- BaSrCdP2 (barium strontium cadmium phosphide) (space group #36): mBEEF (remark: doubtful: it includes the strain energy of another functional's geometry) E_form -1.06 eV per atom
- MnCo4Tl2In intermetallic (space group #47): r²SCAN (remark: doubtful) frequency of the lowest Γ-point optical mode (negative values denote imaginary frequencies) 41.42 cm^-1
- hafnium diantimonide (space group #129): GGA-PBEsol N(E) within ~0.2 eV of E_F 0.378 states/eV per atom, ħω_p (directional average) 4.330 eV, free-carrier plasma energy in the ab plane 5.019 eV, Drude plasma frequency for light polarized along c 2.423 eV, orientation-averaged ρλ product 17.87 10⁻¹⁶ Ω m², bulk resistivity × MFP, basal plane 13.71 10⁻¹⁶ Ω m²
- ordered CsAu3Se1.5S0.5 (space group #8), on the lattice of Fr2Au6Se3S: RS-DDH calculated direct band gap 2.767 eV
- Zr4N (zirconium nitride) (space group #221): HSE N(E) within ~0.2 eV of E_F 0.709 states/eV per atom
- germanium(II) telluride (space group #166): LDA calculated band gap E_g 0.00 eV [lab value: GeTe (R3m): optical gap = 0.8 eV (crystalline, approximate absorption edge, probably Burstein-shifted above the true gap)]
- LiAuSi2 (space group P-6m2): LDA (remark: doubtful: the cell is unstable against strain in DFT) single-crystal elastic constant C11 1.04 GPa, single-crystal elastic constant C12 14.33 GPa, single-crystal elastic constant C13 4.75 GPa, single-crystal elastic constant C33 345.7 GPa, single-crystal elastic constant C44 -10.58 GPa
- Sr9PN5 (space group #8): r²SCAN electron band mass 0.28 m_e
- Y6Co4NiPd intermetallic (space group #139), +1.2% uniaxial strain along [100]: HSE N(E) within ~0.4 eV of E_F 0.448 states/eV per atom, spin polarization near E_F 15.31 %, max. atomic spin moment m_s 1.599 μB, strain-induced change in total energy 1.186 meV atom⁻¹, uniaxial stress (+ tensile, − compressive) 1.427 GPa
- Zr2CO (space group #99), on the lattice of Zr2CN: HSE N(E) within ~0.4 eV of E_F 0.262 states/eV per atom
- Ni6SiSb (space group #123): HISS (remark: without LO-TO splitting) maximum zone-center phonon frequency (no LO-TO splitting) 326 cm^-1
- Zr6NiInGa intermetallic (space group #174): HSE calculated band gap E_g 0.00 eV
- MnCoGa intermetallic (space group #107): r²SCAN N(E) within ~0.2 eV of E_F 0.177 states/eV per atom, ⟨v_F⟩ 9.299 10⁵ m/s, spin polarization near E_F 91.34 %, isotropic shear modulus μ (Hill approximation) 72.42 GPa, isotropic Young's modulus in the Voigt–Reuss–Hill (VRH) scheme 188.2 GPa, single-crystal elastic constant C11 211.4 GPa
- Ag2FeBr4 (silver iron bromide) (space group #65): GGA-PBEsol net magnetic moment μ 0.57 μB/atom
- BaSbO3 (space group #148): LDA E_form -2.44 eV per atom
- MgLa2ZrO6 (magnesium lanthanum zirconium oxide) (space group #148): MACE-MPA-0 (machine-learned potential) frequency of the lowest Γ-point optical mode (negative values denote imaginary frequencies) -40.66 cm^-1